DFT results

- GaDyI3Br (space group P21/c, #14): r2SCAN+rVV10 (remark: 4f moments left out) magnetic moment 0.00 μB/atom
- Cr2WNd3B12 (space group Cmmm, #65): r2SCAN (remark: 4f moments left out) magnetic moment 0.00 μB/atom
- AlZrMg2B8 (space group P6/mmm, #191): r2SCAN magnetic moment 0.00 μB/atom
- ZnCd2I6 (space group Cm, #8): r2SCAN magnetic moment 0.00 μB/atom
- ScTiO5B (space group Cc, #9): r2SCAN magnetic moment 0.00 μB/atom
- Al3LaC3 (space group P63/mmc, #194): r2SCAN magnetic moment 0.00 μB/atom
- SnONH (space group R3m, #160): HSE06+D3 magnetic moment 0.00 μB/atom
- Ba3Sc2Ir2O12 (space group Pn-3m): r2SCAN magnetic moment 0.00 μB/atom
- GaAl2N3 (space group I-4m2): HSE06 magnetic moment 0.00 μB/atom
- PtPdMg4 (space group I422, #97): r2SCAN magnetic moment 0.00 μB/atom
- Be2TeO5 (space group C2/c, #15): r2SCAN magnetic moment 0.00 μB/atom
- MgTiN2 (space group I-42d): r2SCAN+rVV10 magnetic moment 0.00 μB/atom